First-principles data

Formula & Symmetry & System & Functional & Remark & Result \\
\hline
In3Ga3S2Te4 & Cm & point defect Pb_Ga (site 2 of 3), 1 of 9 replaced & rev-vdW-DF2 & doubtful: it includes the strain energy of another functional's geometry & substitution energy 0.72 eV \\
VTe4 & P4/mcc & - & LDA & doubtful: it includes the strain energy of another functional's geometry & formation energy -0.16 eV per atom \\
(001) alpha-silver vanadium trioxide surface & - & 5.3 Å thick film & r²SCAN+D3(BJ) & - & ionization potential 7.20 eV \\
(100) K2NiF4-type Cs2AgF4 surface & I4/mmm & 11.1 Å thick film & r2SCAN & - & surface energy 0.28 J/m² \\
Y2ScAlN4 & I-4 & - & r2SCAN & - & lattice constant a 5.004 Å; lattice constant c 9.599 Å \\
WSi5C6 & P2 & N substituting for C (next to 3 Si and 1 W), 1 in 12 & BEEF-vdW & - & density of states within about 0.4 eV of the Fermi level 0.417 states/eV per atom \\
TiV3Pd8 & C2/m & - & r2SCAN & - & density of states within about 0.4 eV of the Fermi level 0.787 states/eV per atom; energy of mixing from VPd2 and TiPd2 in the Immm structure 3.789 meV/atom \\
Fr2ScTlBr6 & Fm-3m & point defect I_Br, 1 of 24 replaced & r2SCAN & - & substitution energy 0.66 eV \\
monoclinic iron(III) arsenate & P21/c & - & r2SCAN & not the ground state & computed band gap 1.76 eV \\
indium(II) telluride & Fm-3m & point defect Hf_In, 1 of 16 replaced & r2SCAN & - & substitution energy -0.72 eV \\
Hf2Zr3TiN6 & C2/m & point defect Ta_Hf, 1 of 6 replaced & PBEsol & doubtful & substitution energy 1.43 eV \\
La3SeO3 & R-3 & neutral Se vacancy, 28-atom cell & MS-PBEl & - & net spin moment of the cell 0.001 μB; largest spin moment on one atom 0.001 μB \\
Mo3Ge2Si4 & I4/mmm & point defect Bi_Ge, doped with 10% bismuth & r2SCAN & - & density of states within about 0.4 eV of the Fermi level 0.152 states/eV per atom \\
(10-10) LiRhSe2 surface & P-3m1 & 6.5 Å thick film & AM05 & - & electron affinity 5.11 eV \\
(101) BaIr2B2 surface & I4/mmm & 11.1 Å thick film & HSEsol & - & computed band gap 0.00 eV \\
W2Co3Cu3 & R32 & - & PBEsol & - & volume 11.9 Å³ per atom \\
Sr2Pt3Sn & R-3m & - & MS0 & - & density of states within about 0.4 eV of the Fermi level 0.447 states/eV per atom \\
HfFeRhAl & - & (110)-oriented slab, film thickness ~9 Å & PBEsol & - & lattice constant a 4.309 Å; lattice constant b 6.093 Å; mean distance to the nearest neighbour 2.578 Å; height between the outermost atoms 6.578 Å \\
YRhZn & P-62m & - & r²SCAN+rVV10 & - & volume 18.5 Å³ per atom \\
(100) Mo5Ag surface & C2/m & 7.7 Å thick film & r2SCAN & - & computed band gap 0.00 eV \\
Zr2TiC & P-6m2 & point defect N_C, 1 of 8 replaced & LDA & doubtful: the average over energy may be far from the value at the Fermi level itself, and can even change the other way & density of states within about 0.4 eV of the Fermi level 0.896 states/eV per atom \\
MgZn7S7Se & P3m1 & neutral Zn vacancy (site 2 of 7), 48-atom cell, from the pure elements & PBEsol+D3(BJ) & doubtful: it includes the strain energy of another functional's geometry & formation energy 3.98 eV \\
rhombohedral perovskite potassium metaniobate & - & point defect Zr_K, 1 of 7 replaced & PET-OMat-S (machine-learned potential) & - & substitution energy -0.40 eV \\
Mg2Zr3Pd3 & P63/mcm & point defect Mg_Zr^0, 32-atom simulation cell, with respect to the elemental phases & PBEsol & - & formation energy 0.04 eV \\
MoSeTe & P63mc & 2D form, 2-layer slab & GW (G0W0@HSE06) & - & computed band gap 1.25 eV \\
Sc2Zr2Ag & I4/mmm & - & r²SCAN+D3(BJ) & - & density of states within about 0.2 eV of the Fermi level 1.162 states/eV per atom \\
(101) cupric sulfate surface & P-42c & 3.9 Å thick film & PBEsol & - & net magnetic moment 0.17 μB per atom \\
(001) Hf2PtGa2 surface & C2/m & 8.6 Å thick film & r²SCAN+SOC & - & density of states within about 0.2 eV of the Fermi level 0.524 states/eV per atom \\
In6P5As & P-4m2 & point defect Si_P (site 3 of 3), 1 of 10 replaced & HSE06 & - & computed widest gap near the Fermi level 0.889 eV; computed gap between filled and empty levels 0.000 eV \\
Mg2C3 & Pnnm & Cd substituting for Mg, 1 in 16 & HSE06 & - & computed widest gap near the Fermi level 2.338 eV; computed gap between filled and empty levels 2.338 eV \\
Sc2Ni6Si & C2/m & (001) surface, 10.7 Å film & HSE06 & doubtful: it includes the strain energy of another functional's geometry & surface energy 1.55 J/m² \\
ordered In0.5Ga0.5Se0.75Te0.25 & Pm & 2D form, 3-layer slab & r²SCAN+D3(BJ) & doubtful & ionization potential 5.85 eV \\